With r2SCAN meta-GGA, we obtain for the (110) surface of CoPtCuAl5 (P4mm) (4.0 Å film) a work function of 4.53 eV.
Calculations on the (100) surface of Ta3WMo2 (Cmmm) (11.5 Å film) with r2SCAN meta-GGA yield a work function of 4.80 eV.
With r²SCAN+SOC, we obtain for the cubic Mo3 Ti1 (110) surface (Fm-3m) (8.8 Å film) a work function of 4.48 eV.
With HSE06 hybrid DFT, we obtain for the cubic La1 Pt1 (110) surface (Fm-3m) (4.2 Å film) a work function of 3.19 eV.
With HSE06 hybrid DFT, we obtain for a (110) slab of Au2 Nb3 (about 10 Å thick) a work function of 4.69 eV.
With HSE06 hybrid DFT, we obtain for the (10-10) surface of Sc4AgZn2Al (R-3m) (5.5 Å film) a work function of 3.24 eV.
With r2SCAN meta-GGA, we obtain for the tetragonal In1 Se3 Y4 (100) surface (I4/mmm) (11.6 Å film) a work function of 3.26 eV.
With HSE06 hybrid DFT, we obtain for the orthorhombic Ge4 Ir1 (001) surface (Ccce) (8.5 Å film) a work function of 4.58 eV.
Calculations on the tetragonal Ca1 Ge2 Mn1 Pd1 (100) surface (I-4m2) (4.1 Å film) with MS0 yield a work function of 3.51 eV.
With DFT (PBEsol), we obtain for the cubic Ca1 Ge1 Pt1 (001) surface (P213) (9.6 Å film) a work function of 3.86 eV.
With HSE06 hybrid DFT, we obtain for a (001) slab of Lu1 Sn2 (about 8 Å thick, with Sc for the outermost Lu) a work function of 4.06 eV.
Calculations on the (110) surface of Rh8Ni (I4/mmm) (22.5 Å film) with r²SCAN+rVV10 yield a work function of 5.21 eV.
Calculations on the (10-10) surface of Ca6NiSb2 (P-62m) (14.2 Å film) with DFT-LDA yield a work function of 2.97 eV.
Calculations on the orthorhombic Ag1 In2 Ni1 (010) surface (Imm2) (10.8 Å film) with HISS (remark: doubtful: the cell's symmetry or starting geometry may have kept it from a lower structure) yield a work function of 4.22 eV.
With DFT (PBEsol), we obtain for the rhombohedral Hf1 Ni1 Si1 (10-11) surface (R-3m) (10.5 Å film) a work function of 4.10 eV.
With DFT (PBEsol), we obtain for a (11-20) film of LaTaSi3 (about 9 Å thick (on the ordered crystal's own axes), with Ga for the outermost Si) a work function of 4.34 eV.
Calculations on the cubic Co1 Ga1 Nb1 Rh1 (110) surface (F-43m) (10.7 Å film) with DFT (PBEsol) yield a work function of 4.51 eV.
Calculations on the (11-20) surface of Zr2TiN (P63/mmc) (4.8 Å film) with HSE06 hybrid DFT yield a work function of 3.08 eV.
With DFT (PBEsol), we obtain for the monoclinic Ga2 La5 (100) surface (C2/c) (8.0 Å film) a work function of 2.64 eV.
Calculations on the tetragonal Fe2 Si2 U1 (100) surface (I4/mmm) (3.9 Å film) with r2SCAN meta-GGA (remark: doubtful) yield a work function of 4.35 eV.
Calculations on the (100) surface of Ti6C2N (P42/mnm) (5.0 Å film) with HISS yield a work function of 2.94 eV.
Calculations on the hexagonal In5 Sr1 (10-10) surface (P6/mmm) (9.0 Å film) with TM yield a work function of 3.82 eV.
Calculations on the monoclinic Ni2 Pd1 Sn4 (001) surface (C2/m) (15.2 Å film) with r²SCAN+rVV10 yield a work function of 4.44 eV.
Calculations on the tetragonal Cu3 Sb1 Te4 (100) surface (I-42m) (15.1 Å film) with SOGGA yield a work function of 4.86 eV.
With mTASK, we obtain for the trigonal Al1 As2 In2 P1 (10-10) surface (P-3m1) (10.0 Å film) a work function of 4.21 eV.
With r2SCAN meta-GGA, we obtain for the (001) surface of Mg8PdAu2 (Immm) (6.2 Å film) a work function of 3.84 eV.
Calculations on the hexagonal Co6 Ge6 Li1 (10-11) surface (P6/mmm) (7.5 Å film) with HSE06 hybrid DFT yield a work function of 4.91 eV.
Calculations on the monoclinic Ag3 Ga1 Mg1 Zn1 (100) surface (P21/m) (14.8 Å film) with DFT (PBEsol) yield a work function of 4.13 eV.
With DFT (PBEsol), we obtain for the tetragonal Co1 Cr1 Ti2 (110) surface (P4/mmm) (6.3 Å film) a work function of 4.43 eV.
With HLE17, we obtain for the Heusler TiNi2Ga (110) surface (Fm-3m) (8.2 Å film) a work function of 4.46 eV.
With HSE06 hybrid DFT, we obtain for the (110) surface of Lu5Ir2 (C2/c) (11.6 Å film) a work function of 3.15 eV.
With DFT (PBEsol), we obtain for the rhombohedral ordered Ta0.5Nb0.5C (11-20) surface (R3m) (7.7 Å film) a work function of 4.03 eV.